Calculated properties

When C15H21NO2 (P-1) is calculated with r2SCAN+rVV10, the principal EFG component V_zz at the N site is -7.72 ×10²¹ V/m², the N quadrupolar asymmetry parameter η_Q is 0.09, the magnitude of the N quadrupole coupling constant is 3.81 MHz and the highest N NQR frequency is 2.95 MHz. We ran r2SCAN on DyPt8P2 (C2/m, no. 12) and found that its principal EFG component V_zz at the P site is -3.26 ×10²¹ V/m² and its P quadrupolar asymmetry parameter η_Q is 0.60. We ran r2SCAN+rVV10 on Pb5CdBr12 (C2/m, no. 12) and found that its principal EFG component V_zz at the Cd site is 1.22 ×10²¹ V/m² and its Cd quadrupolar asymmetry parameter η_Q is 0.09. When LuCuSeS (P3m1, no. 156) is calculated with r2SCAN, the principal EFG component V_zz at the Lu site is 5.86 ×10²¹ V/m², the Lu quadrupolar asymmetry parameter η_Q is 0.00, the magnitude of the Lu quadrupole coupling constant is 495 MHz, the highest Lu NQR frequency is 106 MHz, the principal EFG component V_zz at the Cu site is -1.85 ×10²¹ V/m² and the Cu quadrupolar asymmetry parameter η_Q is 0.00. We ran r2SCAN on La4GaAl3 (Pmm2, no. 25) and found that its principal EFG component V_zz at the Ga site is -1.39 ×10²¹ V/m², its Ga quadrupolar asymmetry parameter η_Q is 0.56, its magnitude of the Ga quadrupole coupling constant is 5.74 MHz and its highest Ga NQR frequency is 3.01 MHz. When Li4SnIrO6 (C2, no. 5) is calculated with r2SCAN, the principal EFG component V_zz at the Sn site is 4.15 ×10²¹ V/m² and the Sn quadrupolar asymmetry parameter η_Q is 0.12. We ran r2SCAN+U on Tl2InVF6 (P-1, no. 2) and found that its principal EFG component V_zz at the Tl site is -3.79 ×10²¹ V/m², its Tl quadrupolar asymmetry parameter η_Q is 0.46, its principal EFG component V_zz at the In site is -2.65 ×10²¹ V/m², its In quadrupolar asymmetry parameter η_Q is 0.34, its magnitude of the In quadrupole coupling constant is 49.5 MHz and its highest In NQR frequency is 8.16 MHz. When Bi2CmO4Br (P4/mmm, no. 123) is calculated with r2SCAN, the principal EFG component V_zz at the Bi site is -19.7 ×10²¹ V/m², the Bi quadrupolar asymmetry parameter η_Q is 0.00, the magnitude of the Bi quadrupole coupling constant is 201 MHz, the highest Bi NQR frequency is 33.5 MHz, the principal EFG component V_zz at the O site is 6.95 ×10²¹ V/m² and the O quadrupolar asymmetry parameter η_Q is 0.90.